Computed values

With r²SCAN+rVV10, we obtain for GaSiS3 (P-31m, no. 162) (at a temperature of 600 K) a κph of 1.8 W/(m K), a lattice thermal conductivity without isotope scattering of 1.8 W/(m K), a lattice thermal conductivity at a grain size of 100 nm of 1.4 W/(m K), a thermal diffusivity due to phonons of 0.90 mm²/s, a volumetric heat capacity at constant volume of 1.99 MJ/(m³ K) and a heat-capacity-weighted anharmonic linewidth-to-frequency ratio in percent of 7.4.
With r2SCAN, we obtain for AgBiS2 (R-3m, no. 166) a per cent change in a-axis length for a unit-cell volume change of 1 per cent of 0.25 and a % change in c per 1% change in cell volume of 0.50.
With r2SCAN, we obtain for MnAlCr4S8 (F-43m) (at 600 K) a force from third-order IFCs as % of that from second-order IFCs at classical thermal displacements of 26, a percentage of the inverse lifetime of heat-carrying phonons due to four-phonon collisions of 7 and a percentage of lattice thermal conductivity from wave-like tunnelling of 6.
Calculations on NaTlF4 (P3121, no. 152) with r2SCAN (remark: signs depend on the cell's orientation) yield a d11 coefficient for second-harmonic generation of -0.03 pm/V.
Calculations on CaLaCrTaO6 (Pc, no. 7) with r²SCAN+U and HSE06 (remark: signs depend on the cell's orientation) yield an e11 coefficient of 0.02 C/m2, an e12 coefficient of -0.19 C/m2, an e13 coefficient of -0.29 C/m2, an e15 coefficient of 0.08 C/m2, an e24 coefficient of -0.06 C/m2 and an e26 coefficient of -0.05 C/m2.
Calculations on MgGa2SnAs4 (I-42m, no. 121) with r²SCAN+SOC (remark: The undoped crystal's own electrons and holes change the coefficient by 10 μV/K or more up to 10¹⁸ per cm³ at 900 K, and the second set's often at heavier doping and lower temperature too. Those values hang on the gap, and on giving electrons and holes the same relaxation time. r2SCAN usually makes a gap too narrow. HSE06 gives these bands a gap of 1.10 eV) yield a Sa (undoped, 600 K) of -462 μV K⁻¹, a Sa (undoped, 900 K) of -305 μV K⁻¹, a thermoelectric power of the undoped crystal parallel to the c axis at 600 K of -462 μV K⁻¹ and a thermoelectric power of the undoped crystal parallel to the c axis at 900 K of -297 μV K⁻¹.
Calculations on BaNd2In2O7 (P42/mnm, no. 136) with r2SCAN yield an average on-site harmonic force constant for barium of 87 N/m, an average on-site harmonic force constant for neodymium of 207 N/m, an average on-site harmonic force constant for indium of 300 N/m and an average on-site harmonic force constant for oxygen of 148 N/m.
With HSE06+SOC, we obtain for free holes in CaAl2Ge2O8 (P-3, no. 147) (remark: The holes are so heavy that they may hop rather than move in bands, which the calculation assumes) a maximum PF/τ at 300 K of 8.0 ×10¹⁰ W/(m K² s), a maximum PF/τ at 600 K of 8.4 ×10¹⁰ W/(m K² s) and a maximum PF/τ at 900 K of 9.8 ×10¹⁰ W/(m K² s).
Calculations on TbCl2F (C2/c, no. 15) (at a temperature of 600 K) with r2SCAN yield a κph of 1.3 W/(m K), a lattice thermal conductivity without isotope scattering of 1.3 W/(m K), a lattice thermal conductivity at a grain size of 100 nm of 1.2 W/(m K), a thermal diffusivity due to phonons of 0.66 mm²/s, a volumetric heat capacity at constant volume of 1.96 MJ/(m³ K) and a heat-capacity-weighted anharmonic linewidth-to-frequency ratio in percent of 6.5.
Calculations on Gd3MnGaS7 (P63, no. 173) with r2SCAN yield a √⟨u²⟩ per Cartesian component for Gd at 0 K of 0.037 Å, a √⟨u²⟩ per Cartesian component for Mn at 0 K of 0.049 Å, a √⟨u²⟩ per Cartesian component for Ga at 0 K of 0.042 Å and a √⟨u²⟩ per Cartesian component for S at 0 K of 0.051 Å.
With r2SCAN, we obtain for Sc2AlF9 (P-3m1) (remark: has imaginary modes) a maximum imaginary frequency in the phonon spectrum (given as negative) of -35 cm⁻¹, a highest phonon frequency ω_max of 729 cm⁻¹ and a highest zone-center longitudinal optical phonon frequency of 729 cm⁻¹.
Calculations on zincblende AlN with r2SCAN yield a vibrational free energy F_vib at T = 50 K of 99 meV per atom, a vibrational free energy F_vib at T = 100 K of 99 meV per atom, a vibrational free energy F_vib at T = 200 K of 96 meV per atom, a vibrational free energy F_vib at T = 298 K of 88 meV per atom, a vibrational free energy F_vib at T = 600 K of 36 meV per atom and a vibrational free energy F_vib at T = 1000 K of -84 meV per atom.
Calculations on RbY2CuS4 (Cmcm, no. 63) with r2SCAN yield a highest phonon frequency ω_max of 338 cm⁻¹, a highest zone-center longitudinal optical phonon frequency of 338 cm⁻¹, a phonon band center of 178 cm⁻¹, a first-moment Debye temperature of 341 K, a maximum phonon gap width Δω_max of 0 cm⁻¹ and a zero-point vibrational energy (ZPVE) of 33.1 meV per atom.
With HSE06+SOC, we obtain for ordered Sn0.5Ge0.5Te (R3m, no. 160) an electrical conductivity per relaxation time σ/τ of the undoped material at 300 K of 0.87 ×10¹⁸ per Ω m s, an electrical conductivity per relaxation time σ/τ of the undoped material at 600 K of 3.7 ×10¹⁸ per Ω m s and an electrical conductivity per relaxation time σ/τ of the undoped material at 900 K of 8.1 ×10¹⁸ per Ω m s.
With r2SCAN, we obtain for Ca2H3Br (P-3m1, no. 164) a high-frequency dielectric constant ε∞ of 4.38, an ionic part of the relative permittivity of 9.07, a refractive index of 2.09, a birefringence δ of 0.126, a reflectance in the transparent region below the gap of 0.125 and a high-frequency polarizability α∞ of 11.4 Å³ per formula unit.
Calculations on CdGeN2 (I-42d) with r2SCAN yield a highest phonon frequency ω_max of 809 cm⁻¹, a highest zone-center longitudinal optical phonon frequency of 809 cm⁻¹, a phonon band center of 381 cm⁻¹, a first-moment Debye temperature of 731 K, a maximum phonon gap width Δω_max of 88 cm⁻¹ and a zero-point vibrational energy (ZPVE) of 70.9 meV per atom.